Calculated properties

Task: estimate the SevenNet-0+D3(BJ) (machine-learned potential) result for a neutral O vacancy (VO) (next to 1 P) in rhombohedral TaLi2PO6 (space group R3, #146) (40-atom cell, chemical potentials of the pure elements).
Answer: defect formation enthalpy ΔH_f 5.45 eV

Task: estimate the PBE+D3(BJ) result for a neutral Al antisite on the Mg site (AlMg) in spinel magnesium thioaluminate (28-atom cell, chemical potentials of the pure elements) (remark: doubtful: it includes the strain energy of another functional's geometry).
Answer: defect formation enthalpy ΔH_f 1.96 eV

Q: What does SevenNet-0 (machine-learned potential) give for a neutral In vacancy (VIn) (12-fold site) in tetragonal In4Au (space group I4/mmm, #139) (25-atom cell, In-rich growth conditions)?
A: The defect formation enthalpy ΔH_f is 0.08 eV.

Task: estimate the MACE-MPA-0+D3(BJ) (machine-learned potential) result for a neutral S vacancy (site 3 of 4) in InGa3S4 (space group P3m1) (32-atom cell, from the pure elements).
Answer: defect formation enthalpy ΔH_f 3.14 eV

Task: estimate the DFT-PBE result for a neutral Ta-on-Y antisite in M'-YTaO4 (space group P2/c) (24-atom cell, from the pure elements).
Answer: defect formation enthalpy ΔH_f 5.77 eV

Task: estimate the PBE+D3(BJ) result for the neutral Sn self-interstitial (Sn_{i}) in trigonal SnNbS4 (space group P3m1, #156) (24-atom cell, chemical potentials of the pure elements).
Answer: defect formation enthalpy ΔH_f 0.40 eV

Task: estimate the DFT-PBEsol result for a neutral H interstitial in monoclinic HfO2 (space group P21/c) (24-atom cell, O-rich).
Answer: defect formation enthalpy ΔH_f 2.19 eV

Task: estimate the DFT-PBE result for a neutral Se antisite on the Te site (SeTe) in trigonal Cd2SeTe (space group P3m1, #156) (36-atom cell, chemical potentials of the pure elements).
Answer: defect formation enthalpy ΔH_f -0.38 eV

Task: estimate the SevenNet-l3i5 (machine-learned potential) result for a neutral Pb vacancy (next to 1 S and 5 Te) in Pb3STe2 (space group I4/mmm) (30-atom cell, from the pure elements).
Answer: defect formation enthalpy ΔH_f 0.92 eV

Task: estimate the DFT-PBE result for a neutral Si vacancy (VSi) in tetragonal HfCo2Si2 (space group I4/mmm, #139) (-1.5% biaxial strain in the (001) plane of the ordered structure, 25-atom supercell, referenced to the pure elements).
Answer: defect formation enthalpy ΔH_f 3.27 eV

Q: What does DFT (LDA) give for a neutral In antisite on the Sb site (InSb) (next to 3 Ga and 1 In) in monoclinic Ga2In3As3Sb2 (space group Cm, #8) (30-atom cell, chemical potentials of the pure elements) (remark: doubtful: it includes the strain energy of another functional's geometry)?
A: The defect formation enthalpy ΔH_f is 1.48 eV.

Q: What does DFT-PBEsol give for a neutral S vacancy (VS) (site 1 of 2) in monoclinic Pb5S3Se2 (space group C2/m, #12) (30-atom cell, chemical potentials of the pure elements)?
A: The defect formation enthalpy ΔH_f is 2.07 eV.